According to r2SCAN+rVV10, a film of P213 cobalt monosilicide (110) on F-43m indium phosphide (110) has a shortest distance across of 2.21 Å and an interface dipole of 0.49 eV.
According to r2SCAN+rVV10, a film of Fm-3m PtIn2 (111) on P63/mmc yttrium fluorosulfide (0001) has a shortest distance across of 2.28 Å and an interface dipole of -0.72 eV.
According to r2SCAN+rVV10, a film of P63/mmc trititanium aluminide (0001) on P63/m silicon nitride (10-10) has a shortest distance across of 2.01 Å and an interface dipole of -0.35 eV.
At the r2SCAN+rVV10 level, Pm-3m ScPt3(110) on I-42d CuGaSe2(110) shows a shortest distance across of 2.39 Å and an interface dipole of 0.03 eV.
At the r2SCAN+rVV10 level, P63/mmc Pm(0001) on P31c Si3N4(10-10) shows a shortest distance across of 2.24 Å and an interface dipole of -2.24 eV.
At the r2SCAN+rVV10 level, Pm-3m ThTe(110) on Pnma LaYO3(110) shows a shortest distance across of 2.22 Å and an interface dipole of 1.97 eV.
At the r2SCAN+rVV10 level, Fddd TiSi2(010) on P4/nmm ThOTe(001) shows a shortest distance across of 2.78 Å and an interface dipole of -0.18 eV.
According to r2SCAN+rVV10, a film of I-4 trinickel phosphide (100) on P42/mnm manganese dioxide (100) has a shortest distance across of 1.85 Å and an interface dipole of -2.47 eV.
According to r2SCAN+rVV10, a film of R-3m PdCoO2 (0001) on Fmmm Cs2P3 (001) has a shortest distance across of 2.80 Å and an interface dipole of 6.39 eV.
According to r2SCAN+rVV10, a film of Immm V3B4 (001) on Pm-3m cesium lead fluoride (100) has a shortest distance across of 1.86 Å and an interface dipole of 0.81 eV.
According to r2SCAN+rVV10, a film of P213 cobalt monosilicide (111) on P63mc aluminum nitride (0001)A has a shortest distance across of 1.82 Å and an interface dipole of 2.27 eV.
According to r2SCAN+rVV10, a film of P-3m1 Sb2Te (0001) on R3m IGZO (11-20) has a shortest distance across of 2.11 Å and an interface dipole of -0.42 eV.
At the r2SCAN+rVV10 level, Im-3m Li(110) on Cmce KO(111) shows a shortest distance across of 3.61 Å and an interface dipole of 1.21 eV.
According to r2SCAN+rVV10, P63/mmc C(0001) on F-43m CuCl(110) has a shortest distance across of 3.27 Å and an interface dipole of -0.07 eV.
At the r2SCAN+rVV10 level, a film of Pnma titanium monosilicide (110) on Fm-3m silver chloride (100) shows a shortest distance across of 2.16 Å and an interface dipole of -0.22 eV.
At the r2SCAN+rVV10 level, a film of R-3m Bi3Se4 (0001) on P63/mmc boron nitride (0001) shows a shortest distance across of 3.58 Å and an interface dipole of 0.21 eV.
At the r2SCAN+rVV10 level, a film of Pnnm Zr2Se (100) on I41/a SrZnF4 (112) shows a shortest distance across of 2.14 Å and an interface dipole of 0.82 eV.
At the r2SCAN+rVV10 level, a film of P6/mmm CoSn (10-10) on P63/mmc silver aluminate (11-20) shows a shortest distance across of 1.96 Å and an interface dipole of 0.52 eV.
According to r2SCAN+rVV10, a film of P63/mmc dysprosium (10-11) on R-3m CaGa2As2 (11-20) has a shortest distance across of 2.83 Å and an interface dipole of -0.35 eV.
At the r2SCAN+rVV10 level, a film of Fd-3m PrMg2 (100) on Cmcm BaCu4S3 (021) shows a shortest distance across of 2.44 Å and an interface dipole of -0.95 eV.
According to r2SCAN+rVV10, a film of P4/mmm TiAlN2 (001) [rock salt (100)] on P63mc copper(I) iodide (10-10) has a shortest distance across of 1.85 Å and an interface dipole of -2.26 eV.
At the r2SCAN+rVV10 level, a film of Fm-3m titanium carbide (100) on I4/mmm neodymium oxytelluride (103) shows a shortest distance across of 1.99 Å and an interface dipole of 0.58 eV.
According to r2SCAN+rVV10, a film of Fm-3m palladium (111) on P63/mmc gallium selenide (0001) has a shortest distance across of 2.44 Å and an interface dipole of 0.78 eV.
According to r2SCAN+rVV10, P4/mbm V3B2(100) on Fm-3m BaSe(100) has a shortest distance across of 2.46 Å and an interface dipole of 1.32 eV.
According to r2SCAN+rVV10, a film of Fm-3m diiridium phosphide (100) on C2/m Gd3BiO3 (100) has a shortest distance across of 2.09 Å and an interface dipole of 2.18 eV.
At the r2SCAN+rVV10 level, a film of Fd-3m LaNi2 (100) on C2/m yttrium disilicate (110) shows a shortest distance across of 2.43 Å and an interface dipole of -0.45 eV.
According to r2SCAN+rVV10, a film of C2/m CuAl (11-2) on P42/mnm iron trigallide (101) has a shortest distance across of 2.33 Å and an interface dipole of -0.12 eV.
At the r2SCAN+rVV10 level, a film of Cmcm CaTi2O4 (001) on R-3m RbErO2 (0001) shows a shortest distance across of 3.06 Å and an interface dipole of 1.37 eV.
According to r2SCAN+rVV10, a film of Cmcm vanadium monoboride (010) on P212121 germanium difluoride (011) has a shortest distance across of 1.84 Å and an interface dipole of -0.67 eV.
At the r2SCAN+rVV10 level, I4/mcm Nb5Si3(100) on C2/m Y2Si2O7(110) shows a shortest distance across of 2.08 Å and an interface dipole of 0.75 eV.
At the r2SCAN+rVV10 level, a film of P6422 tantalum disilicide (0001) on P-3m1 BaMg2Sb2 (0001) shows a shortest distance across of 2.57 Å and an interface dipole of 0.86 eV.
According to r2SCAN+rVV10, Fm-3m LaSb(100) on P3121 Te(10-10) has a shortest distance across of 2.79 Å and an interface dipole of -0.96 eV.